* rock-salt GaN [Fm-3m], +3% biaxial strain in the (110) plane: r²SCAN (remark: doubtful: two programs disagree under PBEsol) lowest optical phonon frequency at Γ (imaginary shown as negative) -25.90 1/cm
* Sc3CoAl3Ge2 [P-62m], +1% biaxial strain in the (10-10) plane: r²SCAN lowest optical phonon frequency at Γ (imaginary shown as negative) 170.2 1/cm